Calculated properties

Compound	Space group	System	Theory	Remark	Result
Cr2W5	C2/m	-	AM05	-	near-Fermi-level density of states (DOS, window half-width ≈ 0.2 eV) 0.537 states/eV per atom
Y2LaCaTe4	#10	+1.6% strain applied along the [001] axis	r²SCAN+SOC	-	near-Fermi-level density of states (DOS, window half-width ≈ 0.2 eV) 0.528 states/eV per atom
GaPt6W	#123	-	DFT-HSE06	-	near-Fermi-level density of states (DOS, window half-width ≈ 0.2 eV) 0.383 states/eV per atom
SnSeTe	#12	+1% biaxial strain in (100), no Poisson relaxation	DFT-r2SCAN	doubtful: the average over energy may be far from the value at the Fermi level itself, and can even change the other way	near-Fermi-level density of states (DOS, window half-width ≈ 0.2 eV) 0.383 states/eV per atom
Sn2CoLa6	#189	+1.5% biaxial strain in (0001), no Poisson relaxation	DFT-r2SCAN	-	near-Fermi-level density of states (DOS, window half-width ≈ 0.2 eV) 1.291 states/eV per atom; energy relative to the unstrained structure 4.580 meV/atom; mean in-plane normal stress in the tension-positive convention 1.529 GPa
IrPt	I41/amd	-	DFT-r2SCAN	-	near-Fermi-level density of states (DOS, window half-width ≈ 0.2 eV) 1.114 states/eV per atom; average v_F 4.549 10⁵ m/s; G_VRH 144.3 GPa; Young's modulus (Voigt–Reuss–Hill average) 377.2 GPa; elastic stiffness coefficient c11 481.6 GPa; elastic stiffness coefficient c12 250.9 GPa
Cu2Al3	P-3m1	-	HSE12	-	near-Fermi-level density of states (DOS, window half-width ≈ 0.2 eV) 0.166 states/eV per atom
InWOCl4	#12	-	OFR2	doubtful: the average over energy may be far from the value at the Fermi level itself, and can even change the other way	near-Fermi-level density of states (DOS, window half-width ≈ 0.2 eV) 0.778 states/eV per atom
Pd7Ge	#225	under biaxial strain of +2.4% in the (001) plane	optB88-vdW	-	near-Fermi-level density of states (DOS, window half-width ≈ 0.2 eV) 1.279 states/eV per atom
Ta4SnC2S	P-6m2	-	DFT-r2SCAN	-	near-Fermi-level density of states (DOS, window half-width ≈ 0.2 eV) 0.367 states/eV per atom
Pd5Zr3	#123	-	DFT-PBEsol	-	near-Fermi-level density of states (DOS, window half-width ≈ 0.2 eV) 0.543 states/eV per atom
1T-silicon ditelluride	-	+1.5% strain applied along the [11-20] axis	HSE06+D3(BJ)	doubtful: the k-mesh, or the interpolation on it, may be too coarse	near-Fermi-level density of states (DOS, window half-width ≈ 0.2 eV) 0.317 states/eV per atom; average v_F 5.324 10⁵ m/s